- WNbGe2Si2 [Cm]: SevenNet-0 (machine-learned potential) (remark: without LO-TO splitting) highest phonon wavenumber at q = 0 (without LO–TO splitting) 315 cm^-1
- NaLi3Sn2O6 [P1]: r²SCAN (remark: doubtful: the cell and its end members may not have kept one structure) ΔE_mix vs. C2/c Na2SnO3 and C2/c Li2SnO3 19.11 meV/atom
- Zr2AuGa [Cmmm]: PBEsol bulk modulus B0 133 GPa
- HfPt3S3Se5 [Pm]: r2SCAN+D3(BJ) volume 22 Å^3/atom
- CaLaNi2Si4 [Amm2], at a pressure of 6 GPa: HSE06 calculated E_gap 0.0 eV
- Mg2Zn3O5 [I-4m2], -2% biaxial strain in the (001) plane: PBEsol total energy per atom referenced to zero strain 3.270 meV/atom, average in-plane normal stress (+ tensile, − compressive) -2.164 GPa
- In2BSb3 [I-4m2]: PBEsol Debye temperature ΘD from the average sound velocity 211.1 K
- ScReNi4 [F-43m]: r²SCAN mass per unit volume 10.24 g/cc, mean nearest-neighbor separation 2.509 angstrom, lattice parameter a 6.712 angstrom, average distance from the Re site to its 16 nearest neighbors 2.813 angstrom
- Ba2ZnWO6 [Fm-3m], +3.6% biaxial strain in (110), no Poisson relaxation: DD-RSH-CAM calculated lowest direct band-gap energy E_dir 5.532 eV
- Hf2TiSiC4 [P3m1]: HSE06 electron band mass 0.53 mₑ
- Sn2SiGe3 [P3m1]: HSEsol+SOC calculated E_gap 0.0 eV
- In3GaNAs3 [Cm]: r²SCAN DOS within ~0.4 eV of EF 0.110 states/eV per atom, highest phonon frequency at q = 0 for the cell used in the calculation 497.8 cm^-1